Simulation summary

With rev-vdW-DF2, we obtain for CH3 on F/Mo(110) at an F precoverage of 7.1 atoms/nm² (1.12 nm² cell) (remark: this method missed its lab check on clean surfaces; the layer rearranges into a higher form than its reference, and a lower one may exist) an adsorbate binding energy (negative = attractive) of -2.23 eV and a shift in adsorption energy vs. the clean surface (positive if weaker) of 0.45 eV.